Computed values

HSE06 predicts that the Sc4Cu2ZnAl (11-20) surface (#166) (7.0 Å slab) has a workfunction of 3.9 eV.